| Crystal | Functional | Valence offset (film less substrate) [eV] | Conduction offset (film less substrate) [eV] |
|---|---|---|---|
| α-Li2O(111) on a 4H SiC(11-20) substrate | r²SCAN+rVV10 with HSE06 band edges | -1.08 | 2.44 |